{"compound": "unsupported w-ZnO(0001) film (P6_3mc, 6 cation layers)", "system": "2×2 cell, with 4 × (OH⁻ added on the positive face and H⁺ added on the negative face) per 36 Å² cell", "method": "r2SCAN+rVV10", "remark": "not checked against measurements; unsure, as the film's gap is nearly or fully closed in r2SCAN+rVV10; without spin, though a triplet is lower in r2SCAN+rVV10; includes the effect of the field from its faces' net charge; the bare film is only metastable", "E(products) − E(reactants) per pair of charges put on the faces when the bare slab takes up H2O [eV]": -0.855}